Computed values

Compound	Case	Theory	Remark	In 3d core-level binding energy shift relative to the In average in the defect-free film [eV]
InGaZnO<sub>4</sub> (amorphous)	In atom (neighbours O at 2.09, 2.12, 2.20 and 2.27 Å; H at 1.82 Å; nearest metal Zn at 3.02 Å; 1.82 Å from the defect) at interstitial H (charge -1; as H on metal; nearest metals In at 1.8 Å, In at 2.0 Å, Ga at 2.7 Å, Zn at 2.7 Å and Zn at 3.0 Å)	r²SCAN ΔSCF	not checked against measurements; a learned potential made the glass; usually not the lowest form at this charge; includes a lasting rearrangement of the glass; without the cell's charged background, about 0.2 eV higher per unit of positive charge	0.21